BaCd5 [P6/mmm, hexagonal]; PET-OMat-S (machine-learned potential); bulk modulus: 34 GPa
NiPt2Ag3Bi6 [R-3, rhombohedral]; PET-OMat-S (machine-learned potential); bulk modulus: 68 GPa
ordered ZnSn0.5Ge0.5P0.5As1.5 [P1, triclinic]; MACE-MPA-0 (machine-learned potential); bulk modulus: 64 GPa
TlZnInCl6 [P312, trigonal]; PET-MAD-S 1.6 (machine-learned potential); bulk modulus: 22 GPa
TaNb3CN3 [P4mm, tetragonal]; DFT-PBEsol; bulk modulus: 330 GPa
BeCd3Se2Te2 [C2, monoclinic]; DFT-r2SCAN; bulk modulus: 50 GPa
Mo2Zn [P-3m1, trigonal]; SevenNet-l3i5 (machine-learned potential); bulk modulus: 181 GPa
ordered YOCl0.5Br0.5 [P4mm, tetragonal]; SOGGA; bulk modulus: 44 GPa
BaZnGaSn2 [I-4m2, tetragonal]; DFT-PBEsol; bulk modulus: 48 GPa
TaWMoRu [F-43m, cubic]; DFT-PBEsol; bulk modulus: 289 GPa
MgCu2SnSeTe3 [Cm]; DFT-PBEsol; bulk modulus: 51 GPa
Sc3SiC [Pm-3m, cubic]; MACE-MPA-0 (machine-learned potential); bulk modulus: 107 GPa